Computed values

CrMoO6, sheet, +0.5% biaxial strain in its plane | LDA | CBM effective mass: 0.89 m_e
Sc₅YN₆ [No. 12] | r²SCAN | cell volume per atom: 11.9 Å³/atom
cubic CaTiO₃ | HSE06 | calculated bandgap: 3.27 eV [measured: CaTiO3 (perovskite, Pnma): band gap = 3.56 eV]
W₆Mo [No. 148], +1.5% biaxial strain in the (0001) plane | MACE-MPA-0 (machine-learned potential) | elastic strain energy: 11.43 meV per atom | average of the two in-plane principal stresses (tension taken as positive): 7.452 GPa
Ga₃Al₃N₅As [No. 8] | PET-OMat-S (machine-learned potential) | lowest q = 0 optical phonon frequency ν_opt (minus sign if imaginary): 89.42 cm⁻¹
Cd5Se4Te [I-4m2] | PBEsol | CBM effective mass: 0.04 m_e
Ti3Mo3Co7 [R3m], +1.5% biaxial strain in the (11-20) plane | EAM (force field) | cell volume per atom: 14.0 Å³/atom
Li3Hg [Fm-3m] | PBEsol | elastic stiffness c44: 24.16 GPa | polycrystalline Poisson's ratio ν (Hill average): 0.335
TiSiC₂ [No. 186] | PBEsol | cell volume per atom: 11.6 Å³/atom
TiNbO4 [P-4m2], at 1.5 GPa | r²SCAN | cell volume per atom: 10.2 Å³/atom
wurtzite GaP, +2.4% uniaxial strain along [11-20] | r²SCAN | lowest q = 0 optical phonon frequency ν_opt (minus sign if imaginary): 81.01 cm⁻¹ | orientationally averaged electronic relative permittivity εr,∞: 9.267 [measured: unstrained GaP (zincblende, F-43m): electronic permittivity = 8.9]
Zn2SiGeN4 [Pc], +1% biaxial strain in the (001) plane | PBEsol | cell parameter a: 5.161 Å | b: 5.395 Å | unit-cell edge length c: 8.120 Å | crystal density: 5.460 g/cm³ | mean nearest-neighbour (NN) spacing: 1.837 Å | shortest Zn nearest-neighbour distance: 2.017 Å